MS2 predicts that a neutral Si vacancy defect (v_{Si}) (site 4 of 4) in Ge2Si [Pm] (24-atom supercell, Si-rich conditions) (remark: doubtful: it includes the strain energy of another functional's geometry) has a defect formation energy of 2.97 eV.
DFT-LDA predicts that a (11-20) slab of anti-CdCl2-type caesium oxide [R-3m] (t_film = 8.2 Å) has an electron affinity of 1.68 eV. As measured, Cs2O (R-3m) has an electron affinity of 0.6 eV.
MACE-MPA-0 (machine-learned potential) predicts that zinc-blende gallium arsenide has an energy of formation of -0.35 eV per atom. In the lab, it shows a formation enthalpy of -0.368 eV/atom (298 K).
r²SCAN gives neutral C at an interstitial site (C_{i}) in H-phase Ti2AlN (pure-element reservoirs, 32-atom supercell) (remark: doubtful: it includes the strain energy of another functional's geometry) a defect formation energy of 1.41 eV.
PET-MAD-S 1.6 (machine-learned potential) predicts that MoIr3 [Pm-3m] has an energy of formation of -0.28 eV per atom.
GGA-PBEsol gives a neutral Sb-on-In antisite (Sb_{In}) in InGa2N2Sb [Cm] (supercell of 30 atoms) a largest shift of a host atom of 0.087 Å.
PET-MAD-S 1.6 (machine-learned potential) gives ordered Ga0.6Al0.4As0.8Sb0.2 [R3m] an energy of formation of -0.42 eV per atom.
GGA-PBEsol gives a (010) slab of ordered GaP0.4As0.4Sb0.2 [Cm] (t_film = 6.0 Å) an ionization potential of 5.04 eV.
GGA-PBEsol gives the (100) surface of VNbS4 [Cmmm] (12.3 Å film) a mean distance to the nearest neighbour of 2.322 Å, a distance between the film's outermost nuclei of 11.54 Å and a shortest distance between two atoms of 2.241 Å.
GGA-PBEsol predicts that GeSiO4 [C2] (remark: doubtful) has a mean distance to the nearest neighbour of 1.674 Å.
PET-OMat-S (machine-learned potential) predicts that the (010) surface of VW2N3 [Amm2] (5.7 Å film) has a surface energy of 2.11 J/m².
vdW-DF-cx gives ordered Ta0.25Nb0.75NO [Cm] (remark: doubtful) a hole mass (harmonic mean over directions) of 1.242 m_e.